We ran PBEsol+DMFT on Zn replacing Mn in Rb₂NaMnF₆ (I4/mmm) (sublattice concentration 1/4) and found that its largest persistent d-electron local moment in the paramagnet is 3.893 μ_B and its maximum instantaneous local moment of a d shell is 3.950 μ_B.
When the (11-20) Ba₂Au₂SnAs surface (P-6m2) (9.2 Å thick film) is calculated with DFT-PBEsol, the work function is 3.4 eV.
We ran DFT-PBEsol on MgCdSe₂ (Cm) and found that its atomic volume is 27 Å3/atom.
When the (010) surface of InAl2AsSb2 (Imm2) (12.9 Å film) is calculated with DFT-PBEsol, the conduction band minimum below the vacuum level is 4.3 eV.
We ran DFT-PBEsol on vanadium replacing Si in Cu₂SiS₃ (Cmc2₁) (sublattice concentration 1/6) and found that its cell spin magnetic moment is 1 μ_B and its highest spin magnetic moment among all atomic sites is 0.922 μ_B.
When the (1 0 0) YbAu₃ surface (Pmmn) (9.9 Å thick film) is calculated with DFT (r2SCAN) (remark: doubtful), the mean NN distance is 2.941 Å, the slab thickness d between the centres of the outermost atoms is 7.527 Å and the minimum interatomic distance is 2.858 Å.
We ran vdW-DF3-opt1 on the (1 0 1) Sc₅RhAg₄ surface (P4/mmm) (13.0 Å thick film) and found that its theoretical band gap Eg is 0.0 eV.
We ran r2SCAN+D3(BJ)-ATM on the (1 0 0) Zn₆S₅Te surface (C2) (17.4 Å thick film) and found that its conduction band minimum below the vacuum level is 3.5 eV.
We ran optB88-vdW on Rh replacing Cu (site 1 of 2) in kesterite copper zinc germanium sulfide (sublattice concentration 1/10) and found that its cell spin magnetic moment is 2 μ_B and its highest spin magnetic moment among all atomic sites is 1.188 μ_B.
We ran DFT-PBEsol on La₃Pd₂Ag (R-3c) and found that its heat of formation is -0.5 eV/atom.
We ran hybrid DFT (HSE06) on Fe replacing In in InSiTe₃ (P-31m) (sublattice concentration 1/6) (remark: doubtful: it includes the strain energy of another functional's geometry) and found that its substitution energy is 0.8 eV.
When W replacing Sc in Heusler ScPd₂Sn (sublattice concentration 1/8) is calculated with hybrid DFT (HSE06) (remark: doubtful: it includes the strain energy of another functional's geometry), the substitution energy is 4.2 eV.